* TiPdSi2 (space group Pmc21), (010) surface, 14.3 Å film: r²SCAN surface formation energy 1.40 J/m2
* C54 TiSi2, (001)-oriented surface, 8.5 Å thick film: MACE-MPA-0 (machine-learned potential) surface formation energy 1.75 J/m2
* WZ AlAs, neutral aluminum monovacancy (V_Al), 72 atoms/cell: PBEsol (remark: doubtful) net spin magnetization integrated over the cell 0.250 μB, highest spin magnetic moment among all atomic sites 0.042 μB
* SnS2 (space group Fd-3m): LAK computed energy band gap 1.75 eV; vs observed: SnS2 (phase not stated): band gap = 2.18 eV (bulk)